Calculated properties

PdPtNi2 [P4/mmm], on the lattice of FePtNi2 by r2SCAN => net magnetization 0.58 μ_B/atom
TaRhNiMn [I-4m2] by PBEsol+SOC (remark: not the ground state) => net magnetization 0.82 μ_B/atom
YRuO3 [Pnma], +2.4% biaxial strain in the (010) plane by PBEsol => net magnetization 0.17 μ_B/atom
FeCoPt2Ni4 [C222] by HISS => net magnetization 1.19 μ_B/atom
Co5NiPt3 [P31m] by r2SCAN+rVV10 => net magnetization 1.22 μ_B/atom
Ti2CuZn [Cmmm] by PBEsol => net magnetization 0.21 μ_B/atom
Cu2CoSiS4 [I-42m] by LDA (remark: not the ground state) => net magnetization 0.37 μ_B/atom
Au2MnGeSe4 [I-42m] by r2SCAN => net magnetization 0.62 μ_B/atom
MoFe3 [I4/mmm] by PBEsol+SOC (remark: doubtful) => net magnetization 0.22 μ_B/atom
rhombohedral BFO [R3c] by PBEsol+U => net magnetization 0.00 μ_B/atom; vs observed: BiFeO3 (perovskite): saturation moment per atom = 0.01 μB (in a saturating field, 5 K, weak ferromagnetism of canted antiferromagnet, epitaxial film, SQUID magnetometry)
CsReCl6 [R-3] by r2SCAN+SOC => net magnetization 0.24 μ_B/atom
Fe3InAl2 [P4/mmm] by HSE06 (remark: doubtful: the cell isn't fully relaxed) => net magnetization 1.04 μ_B/atom
MoRhNi [P6_3/mmc] by PBEsol => net magnetization 0.20 μ_B/atom
RbFe2As2 [I4/mmm] by HSE06 => net magnetization 0.91 μ_B/atom
diiron silicide (Fe2Si) [P-3m1], +1% biaxial strain in the (0001) plane, other dimensions held by LDA => net magnetization 0.64 μ_B/atom
1T-vanadium(IV) telluride [P-3m1], -3% biaxial strain in the (0001) plane by MS0 => net magnetization 0.48 μ_B/atom